* hexagonal Ti4CdAlC2 (P-6m2): PBE density of states within about 0.4 eV of the Fermi level 0.526 states/eV per atom
* Ni2Ge (P63/mmc): PBEsol density of states within about 0.4 eV of the Fermi level 0.559 states/eV per atom
* hexagonal TaVN2 (P-6): vdW-DF-cx (remark: doubtful) density of states within about 0.4 eV of the Fermi level 0.251 states/eV per atom
* tetragonal Ti8N5 (P-4m2), neutral Ti vacancy (site 3 of 4), 26-atom cell: PBEsol density of states within about 0.4 eV of the Fermi level 0.569 states/eV per atom
* RbCu4S3 (P4/mmm), neutral Cu vacancy, 32-atom cell: LDA (remark: doubtful) density of states within about 0.4 eV of the Fermi level 0.505 states/eV per atom
* hexagonal zirconium mononitride (P6_3/mmc), Hf substitutional on Zr, 12.5% Hf: r²SCAN density of states within about 0.4 eV of the Fermi level 0.257 states/eV per atom
* Ti5V3Si8 (Cmmm), neutral Ti vacancy (site 1 of 3), 32-atom cell: LDA density of states within about 0.4 eV of the Fermi level 0.714 states/eV per atom
* trigonal Ga3N2P (P3m1), Ge substitutional on Ga (site 3 of 6), 1 in 18: r²SCAN density of states within about 0.4 eV of the Fermi level 0.102 states/eV per atom
* Hf2TiSe6 (P-3m1), Nb substituting for Ti, 1 in 4: r2SCAN+D3(BJ) density of states within about 0.4 eV of the Fermi level 0.184 states/eV per atom
* monoclinic HfZrS2Te2 (Pm), neutral interstitial H atom, 24-atom cell: r2SCAN+D3(BJ) density of states within about 0.4 eV of the Fermi level 0.246 states/eV per atom
* monoclinic Si4Ge2CSn (Pm): GFN1-xTB (tight binding) density of states within about 0.4 eV of the Fermi level 0.173 states/eV per atom, highest zone-centre vibration of the computed cell 718.0 cm⁻¹
* δ-titanium dihydride (Fm-3m), Pb substitutional on Ti, 1 in 8: r²SCAN density of states within about 0.4 eV of the Fermi level 0.449 states/eV per atom